DFT-r2SCAN predicts that a sheet of YZrCl2 (+1.2% biaxial strain in its plane) (remark: doubtful) has a work function of 4.89 eV.
DFT (LDA) predicts that a sheet of TaSnS4 has a work function of 5.68 eV.
DFT-PBEsol predicts that a sheet of TiNI (+4% uniaxial strain along a shortest lattice vector) has a work function of 5.63 eV.
revPBE gives a sheet of HfPbTe2Se2 (on the lattice of HfSnTe2Se2) (remark: doubtful) a work function of 5.30 eV.
DFT (LDA) gives a sheet of MoReS4 (+0.75% biaxial strain in its plane) a work function of 4.61 eV.
DFT-r2SCAN predicts that a sheet of MoS2 (on the lattice of VS2) has a work function of 5.21 eV.
DFT-PBEsol gives a sheet of LuLaTe6 (+1.5% biaxial strain in its plane) (remark: doubtful) a work function of 5.17 eV.
DFT-PBE gives a sheet of WSeTe (remark: doubtful) a work function of 4.52 eV.
DFT-PBE predicts that a sheet of TaNbS2Se2 (+2% uniaxial strain along a shortest lattice vector) has a work function of 4.97 eV.
DFT-PBE predicts that a sheet of WTe2 (-1.5% biaxial strain in its plane) has a work function of 4.30 eV.
DFT-PBE predicts that a sheet of NiSe (+1% biaxial strain in its plane) has a work function of 4.57 eV.
DFT-HSE06 predicts that a sheet of TiSSe (remark: doubtful: this k-mesh is coarse for a metal) has a work function of 5.29 eV.